First-principles data

formula  method  remark  ion-relaxed inverse interfacial capacitance C_i⁻¹ [m²/F]  relaxed-ion equivalent oxide thickness change ΔEOT [Å]
cubic ZrO2 (111) (distorted by relaxation)/hexagonal Ru (0001) interface  r²SCAN+rVV10  it rests on a soft mode; an idealized interface; this method failed its lab check  -0.4  -0.1
tetragonal TeO2 (101)/hexagonal Co (10-11) interface  r²SCAN+rVV10  an idealized interface; this method failed its lab check  -1.5  -0.5
Pnma YF3(101) on Pm-3m NiAl(111)  r²SCAN+rVV10  an idealized interface; this method failed its lab check  0.2  0.1
rock-salt MgO (100)/fcc Pt (100) interface  r²SCAN+rVV10  an idealized interface; this method failed its lab check  -0.7  -0.2
trigonal Si3N4 (10-10)/hexagonal Co (10-11) interface, which rearranged  r²SCAN+rVV10  an idealized interface; this method failed its lab check  -1.2  -0.4
orthorhombic YF3 (111)/bcc Ta (110) interface  r²SCAN+rVV10  an idealized interface; this method failed its lab check  -0.3  -0.1
cubic C (110)/rutile RuO2 (100) interface, which rearranged  r²SCAN+rVV10  an idealized interface; this method failed its lab check  -4.0  -1.4
P4/nmm LaOCl(001) on P63/mmc Ti(10-10)  r²SCAN+rVV10  an idealized interface; this method failed its lab check  -1.1  -0.4
Pnma LaScO3(100) on P-6m2 WC(10-10)  r²SCAN+rVV10  an idealized interface; this method failed its lab check  0.8  0.3
P63mc BeO(10-10) on Fm-3m Rh(100)  r²SCAN+rVV10  an idealized interface; this method failed its lab check  -1.0  -0.4
rock-salt MgO (100)/bcc W (100) interface  r²SCAN+rVV10  an idealized interface; this method failed its lab check  -1.5  -0.5
Pm-3m BaZrO3(110) on Fm-3m Ni(110)  r²SCAN+rVV10  it rests on a soft mode; an idealized interface; this method failed its lab check  0.1  0.0
rhombohedral AlF3 (01-12)/bcc W (100) interface  r²SCAN+rVV10  an idealized interface; this method failed its lab check  -6.9  -2.4
trigonal Mg(OH)2 (0001)/fcc Al (111) interface  r²SCAN+rVV10  an idealized interface; this method failed its lab check  4.5  1.6
cubic BaF2 (110)/rutile IrO2 (100) interface  r²SCAN+rVV10  an idealized interface; this method failed its lab check  0.2  0.1
Pnma YScO3(001) on Pm-3m NiAl(110)  r²SCAN+rVV10  an idealized interface; this method failed its lab check  0.3  0.1
trigonal La2O3 (0001)/cubic ZrN (100) interface  r²SCAN+rVV10  an idealized interface; this method failed its lab check  0.5  0.2
cubic BaZrO3 (110)/cubic NiAl (110) interface  r²SCAN+rVV10  it rests on a soft mode; an idealized interface; this method failed its lab check  1.5  0.5
SiO2 (001) (I-42d) (distorted by relaxation)/cubic HfN (100) interface  r²SCAN+rVV10  an idealized interface; this method failed its lab check  1.8  0.6
I-42d SiO2(100) on P63/mmc Ti(0001)  r²SCAN+rVV10  an idealized interface; this method failed its lab check  -2.7  -0.9
tetragonal ZrO2 (101)/single-layer ZrS2 interface  r²SCAN+rVV10  it rests on a soft mode; an idealized interface; this method failed its lab check  4.8  1.6
Pnma SrHfO3(001) on monolayer WSe2  r²SCAN+rVV10  an idealized interface; this method failed its lab check  5.4  1.9
tetragonal LaOCl (001)/fcc Pd (100) interface  r²SCAN+rVV10  an idealized interface; this method failed its lab check  -0.5  -0.2
cubic HfO2 (110) (distorted by relaxation)/cubic Fe (110) interface  r²SCAN+rVV10  an idealized interface; this method failed its lab check  -0.1  0.0